First-principles data

r²SCAN+rVV10 predicts that a 5-layer stack of BN in Ab Bc Ca Bc Ca stacking (sites lettered from the bottom, anions in capitals) has a spacing between the facing atomic planes of layers 1 and 2 (from the bottom) of 3.277 Å, a spacing between the facing atomic planes of layers 2 and 3 (from the bottom) of 3.263 Å, a spacing between the facing atomic planes of layers 3 and 4 (from the bottom) of 3.261 Å and a spacing between the facing atomic planes of layers 4 and 5 (from the bottom) of 3.275 Å.